DFT results

DFT-r2SCAN gives trigonal Sr₄Ni₃O₉ (#150) (remark: the magnetic order is undecided) a net moment of 0.04 μB/atom.